First-principles data

HISS gives an interstitial O2 molecule in a-InGaZnO of composition In:Ga:Zn = 4:2:3 (remark: a learned potential made the glass; not checked against measurements, and a related check on crystals missed) a standard deviation over sites beside voids of the transition level (0/-2) of 0.27 eV and a standard deviation over sites beside voids of the transition level (0/-1) of 0.23 eV.